Crystal; Space group; System; experiment; Functional; Workfunction [eV]
ScMo2O6; P21/c; (20-1) surface; -; r²SCAN; 4.96
orthorhombic MoTiB(1 1 1) slab; #63; -; -; r²SCAN; 4.50
V5C2; C2/m; (041) surface; -; r²SCAN; 3.68
tetragonal CoLaSb2(1 0 0) slab; #129; -; -; r²SCAN; 3.69
tetragonal Y5GeS4(0 0 1) slab; #87; -; -; r²SCAN; 2.56
trigonal ZnPd3Hf2(0001) slab; #164; -; -; r²SCAN; 4.57
ε-W2C(21-31) slab; -; -; W2C (phase not stated): work function 4.58 eV (thermionic emission); r²SCAN; 4.36
rhombohedral Zr4BN3(01-18) slab; #166; -; -; r²SCAN; 2.93
monoclinic Mn3Tl2S6(1 3 -1) slab; #12; -; -; r²SCAN; 4.98
V5Ru2Os; I4/mmm; (213) surface; -; r2SCAN+rVV10; 4.17
cubic Nb3P(2 2 1) slab; #223; -; -; r²SCAN; 3.65
orthorhombic AuY(1 0 1) slab; #63; -; -; r²SCAN; 3.36
cubic ordered In0.75Ga0.25As(1 0 0) slab; #215; -; -; r2SCAN+rVV10; 4.37
Ag2SbSe3; Pnma; (112) surface; -; r2SCAN+rVV10; 5.10
rhombohedral InBi3Te4(0001) slab; #166; -; -; r2SCAN+rVV10; 4.80
cubic YLiB12(1 0 0) slab; #225; -; -; r²SCAN; 4.43
rhombohedral TlSc2P(10-17) slab; #166; -; -; r²SCAN; 3.67
tetragonal spinel Mn2CoO4(0 0 1) slab; -; -; -; r²SCAN; 4.55
tetragonal Al2Zr3O(1 1 0) slab; #127; -; -; r²SCAN; 3.22
Mo3Al4Si2; C2; (10-2) surface; -; r²SCAN; 4.56
orthorhombic NiMg4Sr(0 0 1) slab; #51; treated as non-magnetic; -; r²SCAN; 2.70
hexagonal Bi3OTe3(21-31) slab; #176; -; -; r2SCAN+rVV10; 3.74
tetragonal Au2Mg3(1 0 7) slab; #139; -; -; r²SCAN; 3.74
orthorhombic PbO2(1 0 0) slab; #62; -; -; r²SCAN; 7.15
VMo4Si3; I4/mcm; (321) surface; -; r²SCAN; 4.39
orthorhombic Co6Ge2B(0 1 1) slab; #38; -; -; r²SCAN; 4.78
Ca2Rh3Ge; R-3m; (0001) surface; -; r²SCAN; 2.68
LaNi2In2; C2/m; (40-1) surface, no spin; -; r²SCAN; 3.77
Cu2HgO4; I41/a; (211) surface; -; r²SCAN; 6.18
tetragonal Ti2GeH(3 1 2) slab; #140; -; -; r²SCAN; 3.86
rhombohedral Ga7Au3Ho(10-10) slab; #167; -; -; r2SCAN+rVV10; 4.27
tetragonal Mo3Nb4Ti(2 0 3) slab; #123; -; -; r²SCAN; 3.75